| Formula | Space group | Method | Remark | Result |
|---|---|---|---|---|
| Cs2NaCrCl6 | No. 164 | HSE | - | maximum absolute site-projected moment within Cr spheres 2.78 μB |
| Ti6Ni5Pd | No. 12 | r²SCAN | - | Bader partial charge averaged over Ti sites 1.29 e; Bader partial charge averaged over Ni sites -1.25 e; Bader partial charge averaged over Pd sites -1.46 e |
| SrAg(SO4)2 | No. 2 | r²SCAN | - | electron effective mass at 8° from the a axis 7.8 mₑ; electron effective mass in a direction tilted 10 degrees from the perpendicular to the ab plane 43 mₑ |
| LaScS2 | R-3m | r²SCAN | - | occupied S 3p band centre relative to E_F -5.02 eV |
| MgZr3Mn2 | No. 123 | r²SCAN | - | V/N 20 Å3/atom |
| Ir2HfAl | P4/mmm | r²SCAN | - | reflectance at 450 nm 42 %; reflectance at 550 nm 43 %; reflectance at 633 nm 49 %; reflectance at 650 nm 50 % |
| VSb | Pmma | r2SCAN+rVV10 | - | net spin moment 0.1 μB per atom |
| Cs2UI5Cl | No. 107 | r2SCAN+U | - | theoretical minimum direct energy gap 1.63 eV; theoretical SOC-corrected band gap 1.44 eV |
| Ag5I4Cl | R3m | r2SCAN+rVV10 | - | energy separation between the two highest valence bands 0.00 eV |
| (NH4)2NaGaF6 | Fm-3m | r²SCAN | - | highest NQR transition frequency for H 0.168 MHz; main component V_zz of the EFG tensor at F 8.35 ×10²¹ V/m²; F quadrupolar asymmetry parameter η_Q 0.00 |
| PrSCl | No. 14 | r2SCAN+rVV10 | - | average Bader volume per Pr atom 19.7 Å³; average Bader volume per S atom 31.0 Å³; average Bader volume per Cl atom 31.8 Å³ |
| Ni3MoO4(TeO3)2 | No. 19 | HSE | - | theoretical energy band gap 4.0 eV |
| Zr5AlSb3 | No. 193 | r²SCAN | - | bulk elastic modulus 118 GPa |
| GdCu2O4 | No. 88 | r²SCAN | - | splitting between the top valence band and the next same-spin band 0.78 eV |
| La2NpO6 | No. 12 | r²SCAN | - | magnetization 0.090 T |
| CrTa2O5N | No. 8 | r2SCAN+U | - | V/N 11 Å3/atom |
| CeAc3O6 | No. 148 | r2SCAN+U | - | ΔH_f -3.7 eV per atom |
| AgZn4Ga3 | C2/m | r²SCAN | - | Drude plasma energy ħΩ_p 8.43 eV; √⟨v_F²⟩ 12.8 ×10⁵ m/s; ρ·λ 9.24 ×10⁻¹⁶ Ω m²; smallest intraband plasma frequency 7.39 eV; maximum plasma frequency 9.02 eV; ρ × λ (best axis) 8.24 ×10⁻¹⁶ Ω m² |
| Cs2NaCuF6 | No. 225 | r²SCAN | - | splitting between the top valence band and the next same-spin band 0.00 eV |
| SrPd11Si | No. 12 | r²SCAN | - | V/N 16 Å3/atom |
| Ta2S | No. 57 | r²SCAN | - | average Bader volume per Ta atom 16.6 Å³; average Bader volume per S atom 19.5 Å³ |
| C16H14N2O4Zn | No. 2 | r2SCAN+rVV10 | - | Bader partial charge averaged over N sites -1.35 e; Bader partial charge averaged over H sites 0.08 e; Bader partial charge averaged over Zn sites 1.33 e; Bader partial charge averaged over C sites 0.33 e; Bader partial charge averaged over O sites -1.26 e |
| BaZnGa | Cmce | r²SCAN | - | Ba 5d projected DOS at the Fermi level (states/eV per Ba atom) 0.78; Zn 3d projected DOS at the Fermi level (states/eV per Zn atom) 0.014; Ga 4s projected DOS at the Fermi level (states/eV per Ga atom) 0.055; Ga 4p projected DOS at the Fermi level (states/eV per Ga atom) 0.95 |
| Cr2RuC | R3m | r²SCAN | - | chromium 3d occupation number per atom 5.0; occupied Cr 3d band centre relative to E_F -2.78 eV; ruthenium 4d occupation number per atom 7.2; occupied Ru 4d band centre relative to E_F -2.76 eV; carbon 2p occupation number per atom 3.2; occupied C 2p band centre relative to E_F -5.25 eV |
| Ag4ZnAl2 | No. 166 | r²SCAN | - | shear elastic modulus 20.6 GPa; elastic modulus (E) 57.6 GPa; Poisson ratio 0.40; ρ_calc 7.62 g/cm3; hydrostatic bulk modulus 92.3 GPa; A^U 6.2 |
| CuMg2TeO6 | No. 1 | HSE | - | theoretical minimum direct energy gap 3.85 eV; theoretical SOC-corrected band gap 3.76 eV |
| Fr3H2Br | P-3m1 | r2SCAN + SOC | - | band gap E_g including spin-orbit coupling (r2SCAN) 2.69 eV |
| Pt3Au2 | No. 166 | r²SCAN | - | CIELAB lightness 86; a* value 0.00; CIELAB b* 4; chroma in the CIE L*a*b* colour space 5 |
| Ca3Hg2 | P4/mbm | r²SCAN | metallic, and in good metals electrons carry most of the heat | K/μ 3.12; longitudinal elastic wave velocity (v_l) 2.92 km s⁻¹; transverse sound velocity 1.39 km s⁻¹; Debye velocity 1.56 km s⁻¹; Debye temperature θ_D 149 K; κ_ph,min 0.33 W/m·K |
| Ti3VC2Sb2 | No. 156 | r²SCAN | - | ρλ along the worst axis 31.7 ×10⁻¹⁶ Ω m² |
| SmPSe4 | No. 2 | r2SCAN+rVV10 | - | m_e* at 11° from [110] 0.56 mₑ; m_e* at 17° from [1−10] 0.70 mₑ; electron effective mass in a direction tilted 18 degrees from the c axis 2.4 mₑ |
| ordered Sr0.25Ca0.75Ni2 | No. 160 | r²SCAN | - | electronic density of states at the Fermi level N(E_F) 0.78 per eV per atom |